{"compound": "ZnRuBaP", "system": "slab cut parallel to the (100) plane, about 8 Å thick (on the ordered crystal's own axes)", "method": "DFT (LDA)", "work function φ [eV]": 3.10}
{"compound": "Mg3CaBa2", "space_group": "P4/mmm, #123", "system": "hafnium substitutional on calcium, 1 in 4", "method": "HISS", "DOS within ~0.4 eV of E_F [states/eV per atom]": 0.777}
{"compound": "Al2Cu3Ag2", "space_group": "R3m, #160", "method": "r2SCAN+D3(BJ)-ATM", "DOS within ~0.4 eV of E_F [states/eV per atom]": 0.293}
{"compound": "Pb5SnSeTe5", "space_group": "Pm, #6", "method": "DFT-HSE06", "average distance from Te to its 6 nearest neighbors [Å]": 3.243}
{"compound": "K2Zn3O4", "space_group": "C2/c", "system": "S substituting for O (site 1 of 2), 1 in 16", "method": "SevenNet-0+D3(BJ) (machine-learned potential)", "substitution energy [eV]": 1.11}
{"compound": "In3Ga3N5As", "space_group": "Cm", "system": "O substituting for N (site 4 of 5), 1 in 15", "method": "r2SCAN+D4", "remark": "doubtful", "substitution energy [eV]": -2.28}
{"compound": "Mg3RhAl3Si2", "space_group": "P31m", "system": "neutral Si vacancy, 54-atom cell", "method": "HSEsol", "remark": "doubtful", "DOS within ~0.4 eV of E_F [states/eV per atom]": 0.258}
{"compound": "GaKPH", "space_group": "P3m1, #156", "method": "DFT-PBEsol", "bulk modulus B [GPa]": 39}